Computed values

HSE gives Sr9Pb3Ir8O36 in #155 a computed E_gap of 1.75 eV.
r²SCAN predicts that BaGdCo3B3F in #129 has a mean atomic volume of 13.6 Å³ per atom.
r²SCAN gives EuErRuH6 in F-43m a mean atomic volume of 10.4 Å³ per atom.
r²SCAN predicts that CsNa4LiLu10O18 in #12 has a net magnetization of 0.00 Bohr magnetons per atom.
the RPA on formation and cohesion (on r2SCAN's orbitals) gives BaZn3Al2 in #63 a RPA-calculated E_form of -0.22 eV atom⁻¹ and a cohesive energy in the random-phase approximation of 2.15 eV atom⁻¹.
r²SCAN gives CuSc3O6 in R-3 a bulk modulus K of 181 GPa.
r2SCAN, of the electrons alone, at long wavelengths predicts that Pb3SnO5 in #26 has an index of refraction of 2.334 and a birefringence Δn of 0.082.
r²SCAN gives YPd5Al2 in I4/mmm a bulk modulus K of 148 GPa.
r²SCAN gives MoTc2Al in #225 a shear modulus of 100 GPa and a tensile modulus of 266 GPa.
r²SCAN predicts that GaBF4 in #62 has a computed E_gap of 5.36 eV.
r2SCAN+U gives MnFeSnSb2(PO4)6 in #146 a density ρ of 3.86 g/cm3 and a formation energy with respect to competing phases of 22 meV atom⁻¹.
HSE gives NaIn3Se3 in #58 a computed E_gap of 1.33 eV.
HSE predicts that As6S5 in #1 has a computed direct gap E_g^dir of 1.96 eV.
r²SCAN predicts that TaRe24Ga4 in #217 has a computed E_gap of 0.00 eV.
r²SCAN gives Ce3ON3 in #217 a highest magnetic moment on any atom of 0.32 μ_B, a μ_0M of 0.09 T, an abs(P(E_F)) of 100 % and a lowest energy among non-FM spin configurations, referenced to FM of 6 meV per magnetic atom.
the study of adsorption in HSE06 (starting from r2SCAN's structures) gives Ga3RhO6(100) surface in #11 a H2O adsorption energy (HSE06) of -1.13 eV, a NH3 adsorption energy (HSE06) of -1.74 eV and an E_ads(H2O) − E_ads(NH3) (HSE06) of 0.61 eV.
r²SCAN predicts that Mg2C in Fm-3m has a shear modulus of 89 GPa and a tensile modulus of 205 GPa.
HSEsol gives CaCd15Ge15SiAs32 in #1 a mean atomic volume of 24.8 Å³ per atom.
r2SCANh gives Zr3GeO7 in C2/c a net magnetization of 0.00 Bohr magnetons per atom.
r²SCAN gives NaLi4Mg4Zn5BeAl5Te20 in #82 a shear modulus of 16 GPa and a tensile modulus of 43 GPa.
HSE gives MgNiZrTi3O10 in #2 a heat of formation of -2.98 eV atom⁻¹.
r²SCAN gives MnIr2 in #63 a shear modulus of 117 GPa and a tensile modulus of 303 GPa.
HSE gives Cs3Li2MgPSeS in #129 a computed E_gap of 2.14 eV.
r2SCAN+rVV10 gives Si2Se3S in I212121 a computed E_gap of 2.00 eV.